Computed values

formula, symmetry, system, theory, result, expt.
CuO, P21/c, (010) surface, r2SCAN+U+rVV10, electron work function 5.93 eV, CuO (C2/c): work function = 5.34 eV (photoemission)
HfGe2MoTe3O2F16, P1, -, r²SCAN, ε_elec from r2SCAN 3.14, -